{"compound": "amorphous InZnO_x (In/Zn = 1/5)", "system": "In atom (bonded to 5 O; 2.72 Å from the defect) at two interstitial H from a split H2 (charge 0; as one H on metal and a hydroxyl; the metals nearest to either H are Zn at 1.6 Å, Zn at 2.4 Å, Zn at 2.5 Å, In at 2.6 Å and In at 2.7 Å)", "method": "LAK on r2SCAN geometries", "remark": "such values missed their lab check, which had only other elements; a learned potential made the glass; includes a lasting rearrangement of the glass", "¹¹⁵In quadrupolar coupling constant C_Q [MHz]": -146}
{"compound": "Cl elimination from adsorbed SiClOCH₃ to adsorbed SiOCH₃ on Si-terminated ZrSi₂(021) (lattice axes c < a < b)", "method": "harmonic transition-state theory on RPBE//rev-vdW-DF2", "log10(kf/s⁻¹) at 200 °C": 6.0, "log10(kf/s⁻¹) at 300 °C": 7.1, "log10(kf/s⁻¹) at 400 °C": 7.9, "300 °C reverse rate constant per site at unit coverages, log10(k/s⁻¹)": 1.6}